r2SCAN+rVV10 predicts that a substrate-free HfO₂ film 5 cation layers thick, cut parallel to the (101) plane of the tetragonal P42/nmc crystal (indexing cell 3.6 Å × 3.6 Å × 5.2 Å, HCl uptake of 3 per 45 Å² per side) (remark: not checked against measurements; it may have no barrier to the lower form; only metastable) has a tensile surface stress along the 7.13 Å in-plane lattice vector (compression negative) of 0.15 N/m, a surface stress ⊥ 7.13 Å cell edge (+ tensile, − compressive) of 2.03 N/m and an absolute value of the shear surface stress τ_xy with x parallel to the 7.13 Å lattice vector of 0.62 N/m.